According to GGA-PBEsol, Ni migration by the interstitial mechanism in Si2N2O [Cmc21] (path: the lowest for long-range travel along one line, charge +1) (remark: a rival form or path lies close; not checked against measurements) has a migration volume (positive if pressure raises the barrier) of 4.8 Å³. According to r²SCAN, interstitial Sb diffusion in rhombohedral LaAlO₃ [R-3c, #167] (path: the lowest for long-range travel, charge +3) (remark: rough, as the host's stress is far from linear; a rival form or path lies close; an unconfirmed saddle; not checked against measurements) has a migration volume (positive if pressure raises the barrier) of 5.7 Å³, a slope of the migration barrier with tensile biaxial strain in the (001) plane of -110 meV/%, a slope of the migration barrier with tensile strain under uniaxial stress along [100] (minimum over orientations) of -88 meV/% and a slope of the migration barrier with tensile strain under uniaxial stress along [100] (maximum over orientations) of 38 meV/%.